Calculations on PbSnTe2 [P4/mmm] (-1.5% biaxial strain in the (001) plane) with DFT (PBEsol) yield an average volume per atom of 31.4 Å3/atom.